## Sc14MgHf (P4/mmm, #123)
DFT-r2SCAN results
D(EF) with spin-orbit interaction: 1.11 per eV per atom
SOC-corrected cohesive energy: 3.92 eV/atom

## Au4GaBi (C2/m)
DFT-r2SCAN results
D(EF) with spin-orbit interaction: 0.30 per eV per atom

## Cs3YTh2Te6 (C2/m)
r2SCAN+rVV10 results
D(EF) with spin-orbit interaction: 0.52 per eV per atom

## RbTeCl6 (R-3m)
r2SCAN+rVV10 results
D(EF) with spin-orbit interaction: 0.37 per eV per atom

## TiIr2Ga2 (Pmmn, #59)
DFT-r2SCAN results
D(EF) with spin-orbit interaction: 0.43 per eV per atom

## Pt5Zn2Sn (Pbam, #55)
DFT-r2SCAN results
D(EF) with spin-orbit interaction: 0.18 per eV per atom

## MgTi4Ir5 (P4/mmm, #123)
DFT-r2SCAN results
D(EF) with spin-orbit interaction: 0.59 per eV per atom
SOC-corrected cohesive energy: 6.10 eV/atom

## LaPtSn2 (Cmcm, #63)
DFT-r2SCAN results
D(EF) with spin-orbit interaction: 0.37 per eV per atom

## bismuth antimonide (P2/m, #10)
r2SCAN+rVV10 results
D(EF) with spin-orbit interaction: 0.07 per eV per atom

## VW3Cr4 (P4/mmm, #123)
DFT-r2SCAN results
D(EF) with spin-orbit interaction: 0.34 per eV per atom
SOC-corrected cohesive energy: 5.07 eV/atom

## Ba2In2Bi2As (C2/m, #12)
r2SCAN+rVV10 results
D(EF) with spin-orbit interaction: 0.27 per eV per atom

## SrAgAu2Al2 (P-3m1)
DFT-r2SCAN results
D(EF) with spin-orbit interaction: 0.28 per eV per atom